DFT results

With DFT (r2SCAN), we obtain for the (001) surface plane of Ta35WN18 [Cm] a γ_surf of 3.0 J/m^2.